Formula	Symmetry	Theory	ΔHf [eV/atom]
B5O6Cl3	No. 167	DFT-HSE06	-2.05